Computed values

CCCHCCHCC* → CCHCCHCC* + C* on Ru(10-15) by optB88-vdW//rev-vdW-DF2 (remark: not checked against measurements) => reaction energy (each species adsorbed separately) -0.02 eV
MoH2* + H* -> MoH* + H2* on Mo (321) by RPBE//rev-vdW-DF2 (remark: this method puts whole depositions too far uphill) => reaction energy (each species adsorbed separately) 0.93 eV